First-principles data

compound & space group & method & imaginary dielectric function ε$_2$ (interband only) at 0.5 eV & imaginary dielectric function ε$_2$ (interband only) at 0.75 eV & imaginary dielectric function ε$_2$ (interband only) at 1 eV & imaginary dielectric function ε$_2$ (interband only) at 1.25 eV & imaginary dielectric function ε$_2$ (interband only) at 1.5 eV & imaginary dielectric function ε$_2$ (interband only) at 2 eV \\
\hline
La$_4$SrTe$_5$ & I4/mmm & r²SCAN+rVV10 & 22 & 5.9 & 3.2 & 2.2 & 2.5 & 3.2 \\